PrVO4 (I41/amd): theory against experiment

Lattice constant c: expt.: 6.41 Å (ZrSiO4 type) | calculated: PBE+U 6.537 Å